Simulation summary

When a freestanding Hf0.5Zr0.5O2 membrane with (101) faces and 8 cation layers, derived from the polar oIII polymorph (Pca2_1) (P along c, Hf and Zr ordered on alternate planes, F substituted for 2 O per 37 Å² on each face, 2 F per O removed) is calculated with r2SCAN+rVV10 (remark: not checked against measurements; the bare film is only metastable; it may have no barrier to the lower form; only metastable), the change in ionisation energy from the bare film (from the bulk band edge, mean of both faces) is 2.53 eV.
When the step CH3OH* → CH3O* + H* on hfac-precovered Ru(0001) (1.3 hfac/nm²) (1.59 nm² cell, hfac: hexafluoroacetylacetonate) is calculated with rev-vdW-DF2 (remark: the barrier may be too high, as the path starts above the reactants' lowest state), the O-H distance in the transition state (breaking bond) is 1.43 Å, the magnitude of the transition state's imaginary frequency (rigid slab) is 1169 cm-1, the net Bader charge on the adsorbate in the transition state is -0.30 e and the zero-point correction to the forward barrier is -0.24 eV.
We ran r²SCAN on an O atom (bonded to 3 In and 1 Ga; 3.88 Å from the defect) at an O vacancy with one H 4.1 Å away (charge -1; as H on metal; the missing O was bonded to 3 In and 1 Ga; the metals nearest to the vacant site are In at 1.6 Å, In at 1.7 Å, In at 2.5 Å, In at 3.3 Å and In at 3.4 Å) in amorphous InGaZnO_x (In/Ga/Zn molar ratio 4/1/1) (remark: such values missed their lab check; a learned potential made the glass; it may ionize in a larger cell; metals trap two of the electrons, and in HSE06 such forms are almost never as stable as charge +1) and found that its quadrupole coupling C_Q of ¹⁷O is 4.32 MHz and its field-gradient asymmetry η is 0.20.
When the band of the twist of CH2 bonded to C and Si (mixed with the rock of CH3 bonded to C; the lower in wavenumber of 2 such; one mode per cell) at the reacting site after the step O-H* + Si(nPr)Cl3 → O-Si(nPr)Cl2* + HCl on hydroxylated monoclinic HfO2(-111), with 2.3 terminal OH and 2.3 bridging OH per nm² (1.3 nm² cell) is calculated with rev-vdW-DF2 (remark: such values missed their lab check in r2SCAN+rVV10; the product may have lower forms), the harmonic wavenumber is 990 cm-1.
When the C–As complex (C_i–As_C) in carbon in Fd-3m (lowest-energy configuration for each charge state) is calculated with HSE, the change in formation energy at a hydrostatic volume change of -1.5% (charge 0) is 920 meV, the change in formation energy at a hydrostatic volume change of +1.5% (charge 0) is -896 meV, the change in formation energy at -2% biaxial strain in the (001) plane in the most favourable orientation (charge 0) is 1319 meV, the change in formation energy at +2% biaxial strain in the (001) plane in the most favourable orientation (charge 0) is -2492 meV, the change in formation energy at -1% strain under uniaxial stress along [110] in the most favourable orientation (charge 0) is 265 meV and the change in formation energy at +1% strain under uniaxial stress along [110] in the most favourable orientation (charge 0) is -694 meV.
We ran G0W0@ωB97X-D3(BJ)//ωB97X-D3(BJ) on gaseous SeI2 (name: selenium diiodide) and found that its binding energy of occupied level 7 (counted from the highest, with levels of like energy grouped) is 19.7 eV.
We ran binary-encounter-Bethe (BEB) theory on G0W0 levels//ωB97X-D3(BJ) on gaseous TiCl(NH2)3 (name: triamidochlorotitanium) (remark: not checked against measurements) and found that its electron-impact ionization rate coefficient (Maxwellian electrons, kT = 2 eV) is 4.8e-16 m³/s, its electron-impact ionization rate coefficient (Maxwellian electrons, kT = 3 eV) is 3.9e-15 m³/s, its electron-impact ionization rate coefficient (Maxwellian electrons, kT = 5 eV) is 2.4e-14 m³/s and its electron-impact ionization rate coefficient (Maxwellian electrons, kT = 10 eV) is 1.2e-13 m³/s.
We ran ωB97M-V/SMD//B3LYP-D4 on the aqueous oxidation of the Si-H bond of SiH-H on an edge of a ten-atom cage cut from silicon and capped with H, as on a (100) face (a cluster model of silicon) by ClO⁻ (3 further explicit waters, etchant at 1 mol/L, multistep oxidation) (remark: this method missed its lab check; only the oxidant's O transfer was searched, and its Cl transfer may be much faster) and found that its Gibbs energy barrier at 25 °C (largest rise from the reactants or any minimum reached first) is 94.5 kJ/mol, its log10 of the Eyring rate per bond in s⁻¹ (25 °C, 1 mol/L of etchant) is -3.8 and its log10 of the second-order Eyring rate constant per bond in L mol⁻¹ s⁻¹ (25 °C, dilute limit) is -3.8.